Calculated properties

CoPt2Cu3 [Pmmm, #47] by DFT (PBEsol) -> maximum first-shell bond length around copper 2.712 Å